{"compound": "Ga2Sb4N3P3", "space_group": "P3m1, trigonal", "system": "fixed Ga2Al4N3P3 cell", "method": "GAM", "electronic DOS in a window of about ±0.4 eV centered on the Fermi energy [states/eV per atom]": 0.286}
{"compound": "BiAlO3", "space_group": "C2/m, monoclinic", "system": "fixed ScBiO3 cell", "method": "PBEsol", "computed minimum vertical band gap [eV]": 3.110}